Computed values

zinc-blende SiGe (F$\bar{4}$3m), ($\mathrm{C_{Si}}$ + $\mathrm{V_{Si}}$) complex, an ordered alloy, charge -1, spin 1/2, about Cs symmetry, nucleus: Si with 4 Ge at 2.39 to 2.45 Å, 2.42 Å from the atom with the most spin, mean of 2 alike
functional: HSE06
remark: the ground state is unsure; may be spin-contaminated; the isotropic part lacks core polarization
eigenvalue of A(²⁹Si) closest to zero: -17.7 MHz
intermediate-magnitude principal value of the ²⁹Si hyperfine tensor: -19.7 MHz
largest-magnitude principal value of the ²⁹Si hyperfine tensor: -32.9 MHz

diamond cubic Si (Fd-3m), S on Si's site next to interstitial C, charge +1, spin 1/2, about Cs symmetry, nucleus: Si with 1 S at 2.26 Å and 3 Si at 2.32 to 2.38 Å, 3.25 Å from the atom with the most spin, mean of 2 alike
functional: HSE06
remark: the isotropic part lacks core polarization
eigenvalue of A(²⁹Si) closest to zero: -14.9 MHz
intermediate-magnitude principal value of the ²⁹Si hyperfine tensor: -15.3 MHz
largest-magnitude principal value of the ²⁹Si hyperfine tensor: -31.3 MHz

low quartz (SiO$_2$), ($\mathrm{Sn_{Si}}$ + $\mathrm{O_{i}}$) complex, charge +1, spin 1/2, about C1 symmetry, nucleus: Si with 4 O at 1.58 to 1.74 Å, 2.32 Å from the atom with the most spin
functional: HSE06
remark: the isotropic part lacks core polarization
eigenvalue of A(²⁹Si) closest to zero: 10.0 MHz
intermediate-magnitude principal value of the ²⁹Si hyperfine tensor: 11.9 MHz
largest-magnitude principal value of the ²⁹Si hyperfine tensor: 12.5 MHz

4H-SiC (P63mc), Ge on Si's site next to a vacancy of C, 4H polytype, charge -1, spin 1/2, on the hexagonal site of C and the hexagonal site of Si, about C1 symmetry, nucleus: Si with 3 C at 1.91 to 2.02 Å and 1 Si at 2.56 Å, 2.96 Å from the atom with the most spin
functional: HSE06
remark: the isotropic part lacks core polarization
eigenvalue of A(²⁹Si) closest to zero: 9.83 MHz
intermediate-magnitude principal value of the ²⁹Si hyperfine tensor: 15.7 MHz
largest-magnitude principal value of the ²⁹Si hyperfine tensor: 16.2 MHz

β-Si$_3$N$_4$ (P6$_3$/m), point defect $\mathrm{Sn_{Si}}$, charge -1, spin 1/2, about Cs symmetry, nucleus: Si with 4 N at 1.67 to 1.76 Å, 3.02 Å from the atom with the most spin, mean of 2 alike
functional: HSE06
remark: this charge is never the stable one; the isotropic part lacks core polarization
eigenvalue of A(²⁹Si) closest to zero: 2.20 MHz
intermediate-magnitude principal value of the ²⁹Si hyperfine tensor: 5.29 MHz
largest-magnitude principal value of the ²⁹Si hyperfine tensor: 6.00 MHz

Si2N2O (Cmc21), Ge on Si's site, charge -1, spin 1/2, about C1 symmetry, nucleus: Si with 1 O at 1.64 Å and 3 N at 1.67 to 1.73 Å, 3.01 Å from the atom with the most spin
functional: HSE06
remark: this charge is never the stable one; the isotropic part lacks core polarization
eigenvalue of A(²⁹Si) closest to zero: 4.82 MHz
intermediate-magnitude principal value of the ²⁹Si hyperfine tensor: 7.77 MHz
largest-magnitude principal value of the ²⁹Si hyperfine tensor: 8.73 MHz